* Rh4Ag5 (I4/mmm): PBEsol R at 589 nm 68.80 %, 589 nm refractive index 2.633, k at 193 nm 1.529
* ZnPbSe2 (P4/mmm): optB88-vdW R at 589 nm 56.52 %, k at 589 nm 3.413, 193 nm refractive index 1.096, k at 193 nm 1.651
* Sr2BaBN3 (P4/mmm): PBEsol R at 589 nm 20.35 %, 589 nm refractive index 2.532, k at 589 nm 0.490, 193 nm refractive index 2.102, k at 193 nm 1.279
* Na3TeF (Pm-3m), iodine-for-tellurium substitution (I_Te), 1 in 8: PBEsol (remark: doubtful) R at 589 nm 14.13 %, 589 nm refractive index 2.155, k at 589 nm 0.290, 193 nm refractive index 1.438, k at 193 nm 1.974